First-principles data

O vacancy with added H and Cl near the interface of Si4O5N2 on Si(001), depth in a-Si₄O₅N₂ = 0.3 Å, relative to interface 1 by HISS (remark: one site in one model; its depth differs with its charge; not checked against measurements) => binding energy (positive if bound) relative to a free H atom and a free Cl atom (charge 0 before and after) 5.35 eV, binding energy (positive if bound) relative to a free H atom and a free Cl atom (Fermi level at the VBM of Si) 5.35 eV, binding energy (positive if bound) relative to a free H atom and a free Cl atom (Fermi level at mid-gap of Si) 5.35 eV, binding energy (positive if bound) relative to a free H atom and a free Cl atom (Fermi level at the CBM of Si) 5.35 eV